DFT results

Compound	Space group	Case	Method	Remark	Shortest distance from Sr to its first shell of neighbours [Å]	Longest distance from Sr to its first shell of neighbours [Å]
BST50	Pm	+1.6% isotropic strain within the (100) plane	GGA-PBEsol	doubtful	2.678	2.875
strontium hafnate	R3m	-	GGA-PBEsol	doubtful	2.723	3.100